Simulation summary

compound & symmetry & functional & hole mass (in the ab plane) [m_e] & hole mass (along c) [m_e] \\
\hline
VSe2 & P-6m2 & r2SCAN+rVV10 & 1.9 & 3.4 \\